Pb2HfTiO6 (R3m); PBEsol; CBM effective mass 1.17 m0